{"formula": "otherwise Cl-terminated Si(001)-(2×1) with rebonded SB steps", "case": "reaction H* + H* → H2(g) (recombinative desorption) at two neighbouring rebonded atoms at a step's foot (Si-H and Ge-H), 4.73 nm² cell", "xc": "r2SCAN+rVV10", "R(H-H) in the transition-state geometry, new bond [Å]": 0.79, "TS bond length of the Si–H bond that is cleaved [Å]": 2.34, "TS bond length of the Ge–H bond that is cleaved [Å]": 2.37, "lower bound on the imaginary frequency of the transition state [cm-1]": 211}